At the DD-r2SCAN level, a Ta–Ba defect pair (Ta_Hf–Ba_Hf) in monoclinic hafnium(IV) oxide (P2_1/c, monoclinic) (net spin 1 μB at charge 0 and 0 μB at charge -1, in a metastable form at charge -1) (remark: one charge is never the lowest (negative U); the host also self-traps holes; from an extrapolated curve; such barriers missed their lab check, and real ones can be far lower) shows a classical h⁺ capture barrier (CCD curve crossing, q_initial = -1) of 0.10 eV. At the HSE06 level, a Fe-on-Si substitution (Fe_Si) in beta-carborundum (net spin 4 μB at charge 0 and 5 μB at charge -1) (remark: from an extrapolated curve; such barriers missed their lab check, and real ones can be far lower) shows a classical h⁺ capture barrier (CCD curve crossing, q_initial = -1) of 0.48 eV. According to DD-r2SCAN, a vacancy–vacancy defect pair (V_Zr–V_O) in hafnium zirconate (HfZrO4) (Pc, monoclinic) (on the O site with 1 Hf + 2 Zr neighbours at a mean 2.11 Å, net spin 0 μB at charge -2 and 1 μB at charge -3) (remark: such barriers missed their lab check, and real ones can be far lower) has a classical e⁻ capture barrier (CCD curve crossing, q_initial = -2) of 0.01 eV and an activation barrier for capture of an electron at charge -2, Marcus model of 0.01 eV.